{"formula": "gas-phase dissociative electron attachment e⁻ + Te(SiMe3)F → Te(SiMe3) + F⁻", "xc": "B2GP-PLYP-D3(BJ)//ωB97X-D3(BJ)", "remark": "not checked against measurements", "reaction threshold energy from thermochemistry at 0 K [eV]": 0.01}
{"formula": "gas-phase dissociative electron attachment e⁻ + Mo(NtBu)2(OH) → Mo(NtBu)(OH)⁻ + NtBu", "xc": "ωB97M-V//ωB97X-D3(BJ)", "remark": "not checked against measurements", "reaction threshold energy from thermochemistry at 0 K [eV]": 3.38}
{"formula": "gas-phase ion-pair formation e⁻ + Ru(CNMe) → Ru⁺ + CNMe⁻ (as loosely held pieces) + e⁻", "case": "CNMe: methyl isocyanide", "xc": "r2SCAN-D4//ωB97X-D3(BJ)", "remark": "not checked against measurements; an atom's spin-orbit lowering may be too small", "reaction threshold energy from thermochemistry at 0 K [eV]": 9.79}
{"formula": "gas-phase dissociative electron attachment e⁻ + Mo(CO)4(CNMe) → Mo(CO)4 + CNMe⁻ (as loosely held pieces)", "case": "CNMe: methyl isocyanide", "xc": "r2SCAN-D4//ωB97X-D3(BJ)", "remark": "not checked against measurements", "reaction threshold energy from thermochemistry at 0 K [eV]": 1.99}
{"formula": "gas-phase ion-pair formation e⁻ + ZrCl2(OtBu) → ZrCl2⁻ + OtBu⁺ (rearranged) + e⁻", "xc": "PBE0-D3(BJ)//ωB97X-D3(BJ)", "remark": "not checked against measurements", "reaction threshold energy from thermochemistry at 0 K [eV]": 9.89}
{"formula": "the gas-phase ion-pair formation e⁻ + SnMe3(NSi2H6) → SnMe3⁺ + NSi2H6⁻ + e⁻", "xc": "r2SCAN-D4//ωB97X-D3(BJ)", "remark": "not checked against measurements", "reaction threshold energy from thermochemistry at 0 K [eV]": 7.03}
{"formula": "dissociative attachment process e + RhCl(OH) → Cl + Rh(OH)⁻ in the gas phase", "xc": "PBE0-D3(BJ)//ωB97X-D3(BJ)", "remark": "not checked against measurements; a ground state's spin is unsure", "reaction threshold energy from thermochemistry at 0 K [eV]": 2.58}
{"formula": "gas-phase dissociative electron attachment e⁻ + RuMeCl2 → RuCl2 + CH3⁻", "xc": "r2SCAN-D4//ωB97X-D3(BJ)", "remark": "not checked against measurements", "reaction threshold energy from thermochemistry at 0 K [eV]": 2.08}
{"formula": "IrCl⁻ + PF3 channel of dissociative attachment to IrCl(PF3) in the gas phase", "xc": "ωB97M-V//ωB97X-D3(BJ)", "remark": "not checked against measurements; a ground state's spin is unsure", "reaction threshold energy from thermochemistry at 0 K [eV]": 0.49}
{"formula": "process Rh(O)H(g) + e⁻ → RhO(g) + H⁺(g) + 2e⁻", "xc": "r2SCAN-D4//ωB97X-D3(BJ)", "remark": "not checked against measurements", "reaction threshold energy from thermochemistry at 0 K [eV]": 16.31}
{"formula": "gas-phase dissociative electron attachment e⁻ + Hf(NMe2)2(NEtMe) → Hf(NMe2)(NEtMe) + NMe2⁻", "xc": "r2SCAN-D4//ωB97X-D3(BJ)", "remark": "not checked against measurements", "reaction threshold energy from thermochemistry at 0 K [eV]": 3.65}
{"formula": "reaction IrCl2Br2(g) + e⁻ → IrCl2Br⁺(g) + Br(g) + 2e⁻", "xc": "r2SCAN-D4//ωB97X-D3(BJ)", "remark": "not checked against measurements; a ground state's spin is unsure", "reaction threshold energy from thermochemistry at 0 K [eV]": 11.09}
{"formula": "gas-phase dissociative electron attachment e⁻ + In(vinyl)2 → In(vinyl)⁻ + C2H3", "xc": "B2GP-PLYP-D3(BJ)//ωB97X-D3(BJ)", "remark": "not checked against measurements", "reaction threshold energy from thermochemistry at 0 K [eV]": 1.16}
{"formula": "gas-phase ion-pair formation e⁻ + Ni(EtCp)2 → Ni(EtCp)⁺ + EtCp⁻ + e⁻", "xc": "ωB97M-V//ωB97X-D3(BJ)", "remark": "not checked against measurements; a ground state's spin is unsure", "reaction threshold energy from thermochemistry at 0 K [eV]": 8.46}
{"formula": "process CF3O(g) + e⁻ → COF2(g) + F⁺(g) + 2e⁻", "case": "parent molecule: trifluoromethoxy radical", "xc": "r2SCAN-D4//ωB97X-D3(BJ)", "remark": "not checked against measurements", "reaction threshold energy from thermochemistry at 0 K [eV]": 18.75}
{"formula": "gas-phase dissociative electron attachment e⁻ + SiMe(OEt) → SiMe⁻ + OEt", "xc": "PBE0-D3(BJ)//ωB97X-D3(BJ)", "remark": "not checked against measurements; a structure keeps a stray imaginary mode", "reaction threshold energy from thermochemistry at 0 K [eV]": 3.55}
{"formula": "electron-impact polar dissociation of ReS gas to S⁻ + Re⁺", "xc": "r2SCAN-D4//ωB97X-D3(BJ)", "remark": "not checked against measurements; a ground state's spin is unsure", "reaction threshold energy from thermochemistry at 0 K [eV]": 9.75}
{"formula": "the gas-phase dissociative electron attachment e⁻ + PtOCl → PtCl + O⁻", "xc": "ωB97M-V//ωB97X-D3(BJ)", "remark": "not checked against measurements; unsure, as CCSD(T) disagrees; a ground state's spin is unsure; spin-contaminated", "reaction threshold energy from thermochemistry at 0 K [eV]": 2.13}
{"formula": "gas-phase dissociative ionization e⁻ + HfCp2(OH)2 → HfCp(OH)2 + Cp⁺ + 2 e⁻", "xc": "B2GP-PLYP-D3(BJ)//ωB97X-D3(BJ)", "remark": "not checked against measurements", "reaction threshold energy from thermochemistry at 0 K [eV]": 12.02}
{"formula": "dissociative attachment process e + CHFCl2 → Cl + CHFCl⁻ in the gas phase", "xc": "PBE0-D3(BJ)//ωB97X-D3(BJ)", "remark": "not checked against measurements", "reaction threshold energy from thermochemistry at 0 K [eV]": 2.43}
{"formula": "the gas-phase dissociative ionization e⁻ + SiMe3(NHMe) → SiMe3 + NHMe⁺ (rearranged) + 2 e⁻", "xc": "PBE0-D3(BJ)//ωB97X-D3(BJ)", "remark": "not checked against measurements", "reaction threshold energy from thermochemistry at 0 K [eV]": 10.22}
{"formula": "the gas-phase dissociative ionization e⁻ + FeI → Fe⁺ + I + 2 e⁻", "xc": "ωB97M-V//ωB97X-D3(BJ)", "remark": "not checked against measurements; includes a large, rough spin-orbit shift; a ground state's spin is unsure", "reaction threshold energy from thermochemistry at 0 K [eV]": 10.01}
{"formula": "gas-phase DEA reaction HfBr4 + e⁻ → HfBr3 + Br⁻", "xc": "PBE0-D3(BJ)//ωB97X-D3(BJ)", "remark": "not checked against measurements", "reaction threshold energy from thermochemistry at 0 K [eV]": 1.25}
{"formula": "the gas-phase dissociative ionization e⁻ + ZrCl2(OEt) → ZrCl(OEt) + Cl⁺ + 2 e⁻", "xc": "B2GP-PLYP-D3(BJ)//ωB97X-D3(BJ)", "remark": "not checked against measurements; a ground state's spin is unsure", "reaction threshold energy from thermochemistry at 0 K [eV]": 18.31}
{"formula": "gas-phase dissociative ionization e⁻ + Si(OH)(OEt) → Si(OEt) + OH⁺ + 2 e⁻", "xc": "B2GP-PLYP-D3(BJ)//ωB97X-D3(BJ)", "remark": "not checked against measurements", "reaction threshold energy from thermochemistry at 0 K [eV]": 18.20}
{"formula": "dipolar dissociation (DD) channel e⁻ + SbF2Br → F⁻ + [SbFBr]⁺ + e⁻ (gas phase)", "xc": "CCSD(T)//ωB97X-D3(BJ)", "remark": "not checked against measurements", "reaction threshold energy from thermochemistry at 0 K [eV]": 9.76}
{"formula": "electron-attachment-induced dissociation of gaseous OsO into Os⁻ and a neutral oxygen atom", "xc": "ωB97M-V//ωB97X-D3(BJ)", "remark": "not checked against measurements; a ground state's spin is unsure; spin-contaminated; lacks the spin-orbit correction", "reaction threshold energy from thermochemistry at 0 K [eV]": 4.04}
{"formula": "the gas-phase dissociative electron attachment e⁻ + BH2(OH2) → BH(OH2) + H⁻", "xc": "CCSD(T)//ωB97X-D3(BJ)", "remark": "not checked against measurements; a structure keeps a stray imaginary mode; the neutral has a lower form", "reaction threshold energy from thermochemistry at 0 K [eV]": 3.00}
{"formula": "the gas-phase dissociative ionization e⁻ + AlMe2(NMe3) → AlMe2 + NMe3⁺ + 2 e⁻", "xc": "B2GP-PLYP-D3(BJ)//ωB97X-D3(BJ)", "remark": "not checked against measurements", "reaction threshold energy from thermochemistry at 0 K [eV]": 8.71}
{"formula": "SiH3⁻ + NC4H8 channel of dissociative attachment to SiH3(NC4H8) in the gas phase", "case": "ligand: pyrrolidino", "xc": "r2SCAN-D4//ωB97X-D3(BJ)", "remark": "not checked against measurements", "reaction threshold energy from thermochemistry at 0 K [eV]": 2.12}
{"formula": "RuF3⁻ + OH channel of dissociative attachment to RuF3(OH) in the gas phase", "xc": "PBE0-D3(BJ)//ωB97X-D3(BJ)", "remark": "not checked against measurements; a ground state's spin is unsure", "reaction threshold energy from thermochemistry at 0 K [eV]": -0.06}
{"formula": "gas-phase dissociative ionization e⁻ + GaCl2(dmae) → GaCl2⁺ + dmae + 2 e⁻", "case": "dmae: 2-dimethylaminoethoxo", "xc": "PBE0-D3(BJ)//ωB97X-D3(BJ)", "remark": "not checked against measurements", "reaction threshold energy from thermochemistry at 0 K [eV]": 12.68}